Calculated properties

- Rb₂NpF₇ [C2/c]: DFT-r2SCAN calculated band-gap energy 0.94 eV